DFT results

Q: What does PBEsol give for Mo₃MnIn₂C₂ in P3m1, #156?
A: The magnetic moment is 0.2 μB/atom.

Task: estimate the PBEsol result for LaFeO3 in R-3c (spins parallel).
Answer: magnetic moment 0.6 μB/atom
In the lab, LaFeO3 (orthorhombic perovskite, Pnma) shows a saturation moment per atom of 0.0088 μB (single crystal, in a saturating field, weak ferromagnetic moment of canted antiferromagnet, bulk).

Task: estimate the OFR2 result for Fe₃Co₂Pt₆Ni in Amm2, #38 (4.5 GPa).
Answer: magnetic moment 1.3 μB/atom

Q: What does HSE06 give for Co₇Ga₃ in C2/m, #12?
A: The magnetic moment is 1.2 μB/atom.

Task: estimate the MS-PBEl result for Fe₃CoPdIr in P3m1, #156.
Answer: magnetic moment 1.8 μB/atom

Task: estimate the r2SCAN result for scheelite gadolinium niobate.
Answer: magnetic moment 1.2 μB/atom

Task: estimate the r2SCAN result for HfCoPdIn in F4̄3m, #216 (remark: doubtful).
Answer: magnetic moment 0.4 μB/atom

Task: estimate the LAK result for Ba2OsBiO6 in R-3 (remark: doubtful: the run may have ended in a false, metastable or unconverged electronic or spin state).
Answer: magnetic moment 0.0 μB/atom

Task: estimate the mBEEF result for MgSc₂Co in P4/mmm, #123.
Answer: magnetic moment 0.3 μB/atom

Q: What does HSE06 give for MnCoGe in P6₃/mmc, #194?
A: The magnetic moment is 1.5 μB/atom.
Experimentally, MnCoGe (P63/mmc) has a saturation moment per atom of 0.92 μB (Ni2In type).

Q: What does r2SCAN give for Fe4PdPtB4 in P4/m (spins alternating (001) planes)?
A: The magnetic moment is 0.0 μB/atom.

Q: What does r2SCAN give for BaGd2Se3 in C2/m (+1.6% biaxial strain in the (100) plane, other dimensions held)?
A: The magnetic moment is 0.0 μB/atom.

Task: estimate the r2SCAN result for Cd₂CrAl₃O₈ in R3̄m, #166 ([112̄0]–[0001] shear strain: +3.38%).
Answer: magnetic moment 0.2 μB/atom

Task: estimate the HSE06 result for MnAu₈Cu₂ in C2/m, #12.
Answer: magnetic moment 0.4 μB/atom

Task: estimate the r2SCAN+rVV10 result for VFeGaC in P6₃mc, #186.
Answer: magnetic moment 0.5 μB/atom

Task: estimate the SOGGA11 result for Ru2Co11NiZn2 in I4/mmm (-2% biaxial strain in the (001) plane).
Answer: magnetic moment 0.6 μB/atom